low-density amorphous InGaZnO4 (5.53 g/cm³), O atom (bonded to 1 In and 2 Ga; 3.99 Å from the defect) at an O vacancy (charge +2; the missing O was bonded to 2 In and 1 Ga; nearest metals In at 2.2 Å, Ga at 2.3 Å, In at 2.4 Å, In at 3.3 Å and Ga at 3.6 Å) by LAK on r²SCAN geometries (remark: such values missed their lab check; a learned potential made the glass) => C_Q (e²qQ/h) of ¹⁷O 5.12 MHz